{"compound": "anti-CdI2-type ditantalum carbide (10-10)", "system": "thickness t = 10.7 Å", "method": "DFT-PBEsol", "mean nearest-neighbour (NN) spacing [Å]": 2.145, "slab thickness between the outermost nuclei [Å]": 9.378, "shortest nearest-neighbor distance [Å]": 2.091}
{"compound": "trirutile-type lithium hexafluorotitanate (001)", "system": "thickness t = 18.1 Å", "method": "DFT-r2SCAN", "mean nearest-neighbour (NN) spacing [Å]": 1.891, "slab thickness between the outermost nuclei [Å]": 16.01, "shortest nearest-neighbor distance [Å]": 1.855}
{"compound": "copper monoxide (101)", "space_group": "P42/mmc", "system": "thickness t = 5.0 Å", "method": "DFT (LDA)", "mean nearest-neighbour (NN) spacing [Å]": 1.817, "slab thickness between the outermost nuclei [Å]": 3.419, "shortest nearest-neighbor distance [Å]": 1.794}
{"compound": "Al3P2As (100)", "space_group": "Imm2", "system": "thickness t = 5.9 Å", "method": "DFT-PBEsol", "mean nearest-neighbour (NN) spacing [Å]": 2.363, "slab thickness between the outermost nuclei [Å]": 4.462, "shortest nearest-neighbor distance [Å]": 2.328}